compound; space group; theory; remark; result
Hf1 N2 O1 Zr1; I4mm; DFT-PBEsol; -; "shear modulus (Hill average) 40.89 GPa; Young's modulus (Hill average) 113.1 GPa; elastic constant C11 197.3 GPa; elastic constant C12 137.5 GPa; elastic constant C13 129.5 GPa"
Hf3TiBi2P2; P3m1; PET-MAD-S 1.6 (machine-learned potential); -; "shear modulus (Hill average) 66.52 GPa; Young's modulus (Hill average) 167.4 GPa; elastic constant C11 182.0 GPa; elastic constant C12 72.35 GPa; elastic constant C13 87.30 GPa; elastic constant C33 183.2 GPa"
Mn6Fe2Co; Immm; MEAM (force field); -; "shear modulus (Hill average) 51.23 GPa; Young's modulus (Hill average) 138.1 GPa; highest zone-centre vibration of the computed cell 245.2 cm⁻¹; Poisson's ratio (Hill average) 0.348; longitudinal speed of sound in a polycrystal 5.343 km/s; transverse speed of sound in a polycrystal 2.580 km/s"
Ba2SrCaSeS3; Pm; PET-MAD-S 1.6 (machine-learned potential); -; "shear modulus (Hill average) 30.18 GPa; Young's modulus (Hill average) 75.05 GPa; highest zone-centre vibration of the computed cell 242.2 cm⁻¹; energy of mixing from Ba2SrCaSe4 and Ba2SrCaS4 in the P2/m structure 3.811 meV/atom; Poisson's ratio (Hill average) 0.243; longitudinal speed of sound in a polycrystal 4.708 km/s"
Ga4 La3 Pd4; Immm; PET-MAD-S 1.6 (machine-learned potential); doubtful: it relaxed to a cell whose proportions differ from the given one's by over 8%; "shear modulus (Hill average) 14.58 GPa; Young's modulus (Hill average) 41.16 GPa; Poisson's ratio (Hill average) 0.412; longitudinal speed of sound in a polycrystal 3.521 km/s; transverse speed of sound in a polycrystal 1.364 km/s; elastic Debye temperature 165.3 K"
Bi2 Rh2 Y1; Pmmn; PET-MAD-S 1.6 (machine-learned potential); -; "shear modulus (Hill average) 30.26 GPa; Young's modulus (Hill average) 81.80 GPa; Poisson's ratio (Hill average) 0.352; longitudinal speed of sound in a polycrystal 3.548 km/s; transverse speed of sound in a polycrystal 1.697 km/s; elastic Debye temperature 201.2 K"
Al12 Co1 Cu1; Cmmm; EAM (force field); -; "shear modulus (Hill average) 31.76 GPa; Young's modulus (Hill average) 84.57 GPa; highest zone-centre vibration of the computed cell 294.7 cm⁻¹; energy of mixing from CuAl6 and CoAl6 in the I4/mmm structure 1.297 meV/atom; Poisson's ratio (Hill average) 0.331; longitudinal speed of sound in a polycrystal 6.145 km/s"
Hg3 S2 Se1; P3m1; Stillinger-Weber (force field); -; "shear modulus (Hill average) 22.19 GPa; Young's modulus (Hill average) 59.52 GPa; elastic constant C11 95.06 GPa; elastic constant C12 48.01 GPa; elastic constant C13 44.28 GPa; elastic constant C33 97.94 GPa"
Ni5 Sn1; Cmmm; MACE-MPA-0 (machine-learned potential); -; "shear modulus (Hill average) 72.76 GPa; Young's modulus (Hill average) 191.3 GPa; Poisson's ratio (Hill average) 0.315; longitudinal speed of sound in a polycrystal 5.378 km/s; transverse speed of sound in a polycrystal 2.796 km/s; elastic Debye temperature 404.0 K"
Ca1 O5 Sr1 W1; P1; DFT-PBEsol; -; "shear modulus (Hill average) 23.95 GPa; Young's modulus (Hill average) 64.43 GPa; highest zone-centre vibration of the computed cell 813.2 cm⁻¹; energy of mixing from Ca2WO5 and Sr2WO5 in the C2 structure 10.63 meV/atom; Poisson's ratio (Hill average) 0.345; longitudinal speed of sound in a polycrystal 4.449 km/s"
ordered Sr3In0.5Al0.5; I4/mmm; PET-OMat-S (machine-learned potential); -; "shear modulus (Hill average) 8.67 GPa; Young's modulus (Hill average) 22.02 GPa; elastic constant C11 29.35 GPa; elastic constant C12 6.19 GPa; elastic constant C13 13.13 GPa; elastic constant C33 19.92 GPa"
lithium hexafluorotitanate (Li2TiF6); P-31m; DFT-PBEsol; -; "shear modulus (Hill average) 40.92 GPa; Young's modulus (Hill average) 101.1 GPa; elastic constant C11 107.4 GPa; elastic constant C12 31.52 GPa; elastic constant C13 42.50 GPa; elastic constant C33 131.2 GPa"